DFT results

Q: What does r2SCAN meta-GGA give for monoclinic Pt3Ag7 (C2/m) (+1.5% biaxial strain in the (001) plane, other dimensions held)?
A: The DOS within ~0.2 eV of EF is 0.325 states/eV per atom, the strain energy per atom is 6.853 meV per atom and the mean in-plane stress σ∥ (positive = tensile) is 4.291 GPa.

Q: What does DFT (PBEsol) give for Ti2Te (P63/mmc)?
A: The DOS within ~0.2 eV of EF is 0.644 states/eV per atom, the Hill shear modulus is 61.76 GPa, the E_Hill is 154.6 GPa, the c11 is 156.6 GPa, the c12 is 55.77 GPa and the c13 is 76.95 GPa.

Task: estimate the r2SCAN meta-GGA result for cubic La6Al2NO (Fm-3m) (remark: doubtful).
Answer: DOS within ~0.2 eV of EF 0.407 states/eV per atom

Task: estimate the DFT (PBEsol) result for cubic Ni2CuZn (Fm-3m) (on the lattice of Ni2CuSn).
Answer: DOS within ~0.2 eV of EF 0.369 states/eV per atom, average vF 4.883 10⁵ m/s and largest atomic spin magnetic moment 0.000 Bohr magnetons

Task: estimate the HSE06 hybrid DFT result for cubic CrIr3 (Pm-3m) (-0.75% uniaxial strain along [111]).
Answer: DOS within ~0.2 eV of EF 0.533 states/eV per atom, spin polarization near the Fermi level 39.67 % and largest atomic spin magnetic moment 2.983 Bohr magnetons

Q: What does DFT-LDA give for tetragonal WC (P4/nmm) (+2.25% biaxial strain in the (100) plane)?
A: The DOS within ~0.2 eV of EF is 0.483 states/eV per atom and the average vF is 7.110 10⁵ m/s.

Task: estimate the r2SCAN meta-GGA result for orthorhombic ScFeCo (Imma).
Answer: DOS within ~0.2 eV of EF 0.515 states/eV per atom, spin polarization near the Fermi level -33.11 % and largest atomic spin magnetic moment 2.591 Bohr magnetons

Q: What does DFT (PBEsol) give for CuZn5 (Cmmm) (on the lattice of AgZn5)?
A: The DOS within ~0.2 eV of EF is 0.317 states/eV per atom.

Task: estimate the DFT-LDA result for tetragonal La3ZnN (P4/mmm).
Answer: DOS within ~0.2 eV of EF 0.870 states/eV per atom

Q: What does DFT-LDA give for trigonal Fe5Si (P-3m1) (+0.5% biaxial strain in the (0001) plane)?
A: The DOS within ~0.2 eV of EF is 1.028 states/eV per atom, the spin polarization near the Fermi level is 11.22 % and the largest atomic spin magnetic moment is 2.275 Bohr magnetons.

Task: estimate the DFT (PBEsol) result for trigonal CoPtPd2Si5 (P3m1) (+3% uniaxial strain along [0001], other dimensions held).
Answer: DOS within ~0.2 eV of EF 0.371 states/eV per atom, strain energy per atom 7.897 meV per atom and tension-positive uniaxial stress 5.707 GPa

Task: estimate the HSE06 hybrid DFT result for La2Ag2AlInGa4 (Pmm2).
Answer: DOS within ~0.2 eV of EF 0.219 states/eV per atom, Hill shear modulus 38.25 GPa, E_Hill 98.05 GPa, νH 0.282, polycrystalline P-wave velocity 4.231 km s⁻¹ and polycrystalline transverse sound velocity 2.332 km s⁻¹

Q: What does r2SCAN meta-GGA give for MoCo3Si2 (P4/mmm) (on the lattice of MoRu3Si2)?
A: The DOS within ~0.2 eV of EF is 0.484 states/eV per atom, the spin polarization near the Fermi level is 13.97 %, the Hill shear modulus is 48.78 GPa, the E_Hill is 126.8 GPa, the c11 is 178.1 GPa and the c12 is 59.26 GPa.

Task: estimate the DFT (PBEsol) result for monoclinic Sc2Cr2CSi2 (C2/m) (at 12 GPa).
Answer: DOS within ~0.2 eV of EF 0.359 states/eV per atom

Q: What does DFT (PBEsol) give for cubic MgLi3 (Pm-3m)?
A: The DOS within ~0.2 eV of EF is 0.471 states/eV per atom.

Task: estimate the DFT (PBEsol) result for cubic CaInF6 (Fm-3m) (-1.5% biaxial strain in the (001) plane) (remark: doubtful: the average over energy may be far from the value at the Fermi level itself, and can even change the other way).
Answer: DOS within ~0.2 eV of EF 1.709 states/eV per atom